Calculated properties

Q: What does r2SCAN+rVV10 give for trigonal CaYInCl6 (P-31c)?
A: The energy of formation is -2.34 eV/atom.

Task: estimate the r2SCAN+U+rVV10 result for VMoO5 (Cm).
Answer: energy of formation -2.10 eV/atom

Q: What does r²SCAN give for Ti4GeAs7 (Pm)?
A: The energy of formation is -0.67 eV/atom.

Q: What does r²SCAN give for CuAuZn4 (C2/m)?
A: The energy of formation is -0.11 eV/atom.

Task: estimate the r²SCAN result for DyCuPb (P63/mmc).
Answer: energy of formation -0.45 eV/atom

Q: What does r2SCAN+rVV10 give for InPSe3S (P1)?
A: The energy of formation is -0.38 eV/atom.

Task: estimate the r²SCAN result for orthorhombic CrNiRhIr (Pmm2).
Answer: energy of formation -0.08 eV/atom

Task: estimate the r²SCAN result for AgCoS2 (R-3m).
Answer: energy of formation -0.40 eV/atom